Computed values

clean Co(0001), reaction HfCl4 → HfCl3* + Cl*, surface cell area 0.84 nm² by r2SCAN+rVV10 -> d_TS(Hf–Cl) of the bond cleaved in the reaction 2.64 Å, TS imaginary frequency (lower bound) 41 cm-1, ZPE(TS) − ZPE(separated reactants) 0.00 eV
bare anatase TiO2 (101) slab, reaction HfCl3* → HfCl2* + Cl* (further dissociation; following HfCl4 → HfCl3* + Cl*; the grafted Hf is bonded to three O of the surface), 1.16 nm² supercell by r2SCAN+rVV10 -> d(Hf–Cl) at the TS (bond cleaved) 3.07 Å, lower limit of the transition-state imaginary frequency 48 cm-1
bare Ir(111), reaction HfCl4 → HfCl3* + Cl* (dissociative adsorption), 1.02 nm² cell by r2SCAN+rVV10 (remark: the saddle may be that of another motion) -> d(Hf–Cl) at the TS (bond cleaved) 3.55 Å, lower limit of the transition-state imaginary frequency 45 cm-1